First-principles data

Compound & Symmetry & Case & Theory & Remark & Defect pairing energy (negative when pairing is favourable) [eV] \\
\hline
Cd$_{4}$P$_{7}$Te & P1 & middle pair & DFT-r2SCAN & - & -0.921 \\
Na6Np2O7N & Cm & middle pair & MACE-MPA-0+D3(BJ) (machine-learned potential) & - & 0.036 \\
Pd$_{11}$SiIn$_{4}$ & C2 & far pair & r2SCAN+SOC & doubtful: it includes the strain energy of another functional's geometry & -0.205 \\
Sr$_{2}$Ga$_{6}$Al$_{7}$Si & P1 & middle pair & PET-MAD-S 1.6 (machine-learned potential) & - & -0.127 \\
Hf$_{6}$Ta$_{4}$Ga$_{5}$Ge & C2 & middle pair & DFT-HSE06 & doubtful: it includes the strain energy of another functional's geometry & 0.042 \\
Y$_{8}$SbB$_{18}$ & C2/m & close pair & DFT-PBEsol & doubtful & 0.097 \\
ordered Hf$_{0.25}$Zr$_{0.75}$As$_{0.125}$P$_{0.875}$ & P4/mmm & far pair & SCAN+rVV10 & doubtful: it includes the strain energy of another functional's geometry & 0.077 \\
Si$_{10}$C$_{9}$Br & P3m1 & middle pair & DFT-PBEsol & doubtful: the reference from which the result counts may be unsound & -0.458 \\
CsK11Ga12H12 & C2/m & middle pair & DFT-HSE06 & doubtful: it includes the strain energy of another functional's geometry & 0.157 \\
Rb$_{3}$K$_{3}$Pd$_{3}$SiC$_{5}$ & P31m & middle pair & LC-ωPBE & doubtful: it includes the strain energy of another functional's geometry & 0.957 \\
B$_{24}$C$_{5}$As & Cm & far pair & vdW-DF3-opt1 & doubtful: it includes the strain energy of another functional's geometry & -0.415 \\
Ga$_{9}$Al$_{6}$P$_{3}$As$_{10}$Te$_{2}$ & P1 & close pair & r2SCAN+D4 & doubtful: a label or description may not fit the structure that was computed & 0.112 \\
Sr$_{8}$Cu$_{7}$Pd & Pmm2 & middle pair & BEEF-vdW & doubtful: it includes the strain energy of another functional's geometry & 0.061 \\
YMgZn$_{11}$ & P1 & close pair & r2SCAN+rVV10 & doubtful: the reference from which the result counts may be unsound & 0.103 \\
La$_{6}$Pd$_{9}$Au$_{3}$Si$_{2}$Sb$_{10}$ & P2 & far pair & DFT-PBEsol & doubtful: the reference from which the result counts may be unsound & -0.224 \\
Mg$_{7}$CuSi$_{4}$ & Cm & middle pair & DFT-HSE06 & doubtful: it includes the strain energy of another functional's geometry & 0.619 \\
W$_{2}$Mo$_{2}$Si$_{6}$GeC$_{9}$ & R3m & middle pair & PET-OMAD-S (machine-learned potential) & doubtful: the cell's symmetry or starting geometry may have kept it from a lower structure & -2.091 \\
Mg$_{4}$Sc$_{4}$Sn$_{4}$PN$_{11}$ & P1 & far pair & DFT-PBEsol & - & -0.658 \\
Ir$_{8}$Al$_{7}$Co & Fd$\bar{3}$m & far pair & HISS & doubtful: it includes the strain energy of another functional's geometry & 0.643 \\
Ta8VN9 & Cc & middle pair & SevenNet-0 (machine-learned potential) & doubtful: the cell, or its vacuum, may be too small for this result & -0.036 \\
Pd$_{7}$SeTe$_{8}$ & P3m1 & close pair & PET-OMat-S (machine-learned potential) & - & -0.101 \\
Ga$_{7}$AlSiAs$_{7}$ & P1 & close pair & DFT-r2SCAN & doubtful & -0.015 \\
Ru$_{2}$Al$_{11}$Pb & P1 & middle pair & DFT-HSE06 & doubtful: it includes the strain energy of another functional's geometry & -0.162 \\
InSn$_{5}$O$_{3}$F$_{3}$Br$_{3}$ & P1 & middle pair & DFT (LDA) & doubtful: it includes the strain energy of another functional's geometry & -0.405 \\